{"compound": "GaMn2Si", "space_group": "Immm", "method": "HSE06", "remark": "doubtful", "cell volume per atom [Å^3/atom]": 15.3}
{"compound": "W3Ti5", "space_group": "P4/mmm", "method": "r2SCAN+SOC", "cell volume per atom [Å^3/atom]": 16.4}
{"compound": "TaVMoRh", "space_group": "F-43m", "method": "vdW-DF2", "calculated VBM–CBM gap [eV]": 0.00}
{"compound": "Ti2P", "space_group": "P-62m", "method": "HSE06", "electronic DOS in a window of about ±0.2 eV centered on the Fermi energy [states/eV per atom]": 0.674}
{"compound": "AlScGe", "space_group": "P-62m", "method": "PBEsol", "elastic stiffness coefficient c33 [GPa]": 135.1, "elastic stiffness coefficient c44 [GPa]": 62.22, "Hill-averaged Poisson ratio": 0.258, "polycrystalline P-wave velocity [km/s]": 5.959, "transverse wave speed cT in a polycrystalline solid [km/s]": 3.403, "elastic-constant Debye temperature TD [K]": 433.6}
{"compound": "In2AlAs2Bi", "space_group": "Cm", "system": "at the lattice parameters of In2AlAs2Sb", "method": "PBEsol0", "calculated VBM–CBM gap [eV]": 0.64}
{"compound": "ZrNbGaC", "space_group": "P63mc", "method": "r2SCAN+SOC", "cell volume per atom [Å^3/atom]": 15.6}
{"compound": "Sr2LiNa3O4", "space_group": "Cm", "system": "under biaxial strain of +2% in the (100) plane", "method": "LDA", "calculated VBM–CBM gap [eV]": 2.78}
{"compound": "NbTe2Br2", "space_group": "P-1", "method": "rVV10", "cell volume per atom [Å^3/atom]": 30.1}
{"compound": "SnBiInS", "space_group": "R3m", "method": "r2SCAN", "density [g/cc]": 6.077, "average nearest-neighbour interatomic distance [angstrom]": 2.717, "unit-cell parameter a [angstrom]": 4.862, "lattice constant c [angstrom]": 19.00, "avg. NN distance at the Bi site (4 neighbors) [angstrom]": 2.950}
{"compound": "CuW4", "space_group": "I4/mmm", "method": "PBEsol", "electron-phonon resistivity at 300 K [μΩ cm]": 73.6}
{"compound": "ZnMgSSe", "space_group": "R3m", "method": "LDA", "calculated VBM–CBM gap [eV]": 1.99}
{"compound": "ZrScGe2As2", "space_group": "P4mm", "method": "WC", "cell volume per atom [Å^3/atom]": 18.6}
{"compound": "TeSe3O8", "space_group": "Ama2", "method": "PBEsol+D3(BJ)", "remark": "doubtful", "reciprocal of the direction-averaged inverse hole effective mass [m0]": 1.496}
{"compound": "Mg2LaZn2", "space_group": "I4/mmm", "system": "-3% biaxial strain in the (110) plane", "method": "PBEsol", "remark": "without LO-TO splitting", "maximum zone-center phonon frequency (no LO-TO splitting) [cm⁻¹]": 304}
{"compound": "Al2AuBa2", "space_group": "R-3m", "method": "PBEsol", "remark": "doubtful", "electronic DOS in a window of about ±0.2 eV centered on the Fermi energy [states/eV per atom]": 0.932}